LaRhGe (C2/m) was studied in GGA-PBEsol, where its lowest zone-centre optic mode frequency (negative when imaginary) equals 61.74 1/cm.
MgV4GaC2 (#187) was studied in GGA-PBEsol, where its lowest zone-centre optic mode frequency (negative when imaginary) equals 91.51 1/cm.
Within MEAM (force field), Pt5Cu (#12) is found to have a lowest zone-centre optic mode frequency (negative when imaginary) of 77.41 1/cm.
Cu2SiO3 (#36) was studied in GGA-PBEsol (remark: doubtful: it relaxed to a cell whose proportions differ from the given one's by over 8%), where its lowest zone-centre optic mode frequency (negative when imaginary) equals 63.09 1/cm.
Within EAM (force field), CoNiCu3 (I4mm) is found to have a lowest zone-centre optic mode frequency (negative when imaginary) of 108.0 1/cm.
Ta6Mo5Co (#71) was studied in EAM (force field), where its lowest zone-centre optic mode frequency (negative when imaginary) equals 61.81 1/cm.
Within GGA-PBEsol, MgSc4Zr (#123) is found to have a lowest zone-centre optic mode frequency (negative when imaginary) of 83.25 1/cm.
Ga4NP2Sb (#156) was studied in MACE-MPA-0 (machine-learned potential), where its lowest zone-centre optic mode frequency (negative when imaginary) equals 41.16 1/cm.